CeCuSi [P6₃/mmc] / PBEsol / ΔEf -0.53 eV per atom